{"formula": "tetragonal BeCd4S5", "sg": "No. 119", "xc": "DFT-PBEsol", "c13 [GPa]": 59.56, "c33 [GPa]": 93.67, "c44 [GPa]": 28.17, "Poisson's ratio νH in the Hill approximation": 0.356, "longitudinal acoustic velocity (polycrystalline average) [km s⁻¹]": 4.549, "transverse elastic wave velocity in the polycrystal [km s⁻¹]": 2.152}
{"formula": "trigonal Ca6SO2Br6", "sg": "No. 162", "case": "at the lattice parameters of Ca6SO2Cl6", "xc": "r2SCAN+D3(BJ)", "c13 [GPa]": 36.98, "c33 [GPa]": 88.08, "c44 [GPa]": 24.05, "Poisson's ratio νH in the Hill approximation": 0.300}
{"formula": "hexagonal SnKP", "sg": "No. 186", "xc": "DFT-PBEsol", "c13 [GPa]": 15.98, "c33 [GPa]": 47.18, "c44 [GPa]": 17.12, "Poisson's ratio νH in the Hill approximation": 0.236, "longitudinal acoustic velocity (polycrystalline average) [km s⁻¹]": 4.003, "transverse elastic wave velocity in the polycrystal [km s⁻¹]": 2.352}
{"formula": "trigonal Co8MoNb2Ta", "sg": "No. 156", "xc": "DFT-PBEsol", "c13 [GPa]": 173.2, "c33 [GPa]": 459.4, "c44 [GPa]": 82.09, "max. atomic spin moment ms [μ_B]": 0.449, "Poisson's ratio νH in the Hill approximation": 0.311, "longitudinal acoustic velocity (polycrystalline average) [km s⁻¹]": 6.149}